First-principles data

When PdSrGeSi2 in I4mm is calculated with r²SCAN, the second-order elastic constant C11 is 129 GPa, the second-order elastic constant C12 is 66.0 GPa, the second-order elastic constant C13 is 62.3 GPa, the second-order elastic constant C33 is 141 GPa, the second-order elastic constant C44 is 51.5 GPa and the second-order elastic constant C66 is 39.6 GPa.